DFT results

r2SCAN+rVV10 gives Mn/Cu(110) (single adatom, 3% biaxial compression) a distance to the nearest Cu atom (at its lowest site) of 2.54 Å, a height above the clean surface's outermost atom (at its lowest site) of 1.36 Å, a Bader charge (at its lowest site) of 0.57 e and a magnitude of its Hirshfeld spin moment (at its lowest site) of 4.69 μB.